Simulation summary

| Crystal | Space group | Method | Volume per atom [Å^3/atom] |
|---|---|---|---|
| Co2NiPd2 | No. 107 | r2SCAN | 12.5 |